When Li on Zn's site in AgZn3GaS5 [P1] is calculated with the study of a defect (r²SCAN, against HSE06's band edges, with one trapped carrier's self-interaction removed), the dopant E_form (mid-gap Fermi level) is -0.17 eV. When Na_Mg in tetragonal MgC₂ [P4₂/mnm, #136] is calculated with the study of a defect (r²SCAN, against HSE06's band edges), the dopant E_form (mid-gap Fermi level) is 0.09 eV. When Be on Al's site in AlSbI4Br2 [P-1] is calculated with the study of a defect (r²SCAN+rVV10, against HSE06's band edges, with one trapped carrier's self-interaction removed), the dopant E_form (mid-gap Fermi level) is 0.86 eV. We ran the study of a defect (r²SCAN, against HSE06's band edges, with one trapped carrier's self-interaction removed) on Ca on La's site in SrLa2O4 [Fd-3m] and found that its dopant E_form (mid-gap Fermi level) is -0.14 eV. We ran the study of a defect (r²SCAN, against HSE06's band edges, with one trapped carrier's self-interaction removed) on Li on Zn's site in Rb12Zn17GeS24 [C2] and found that its dopant E_form (mid-gap Fermi level) is -0.20 eV. We ran the study of a defect (r²SCAN, against HSE06's band edges, with one trapped carrier's self-interaction removed) on Li on Mg's site in Mg3B2N4 [Ccce] and found that its dopant E_form (mid-gap Fermi level) is 1.78 eV. We ran the study of a defect (r²SCAN, against HSE06's band edges, with one trapped carrier's self-interaction removed) on Ga on Ge's site in BaGeN2 [Cmce] and found that its dopant E_form (mid-gap Fermi level) is 0.50 eV. When Be_Al in beta-AgAlO₂ is calculated with the study of a defect (r²SCAN+rVV10, against HSE06's band edges), the dopant E_form (mid-gap Fermi level) is 1.21 eV.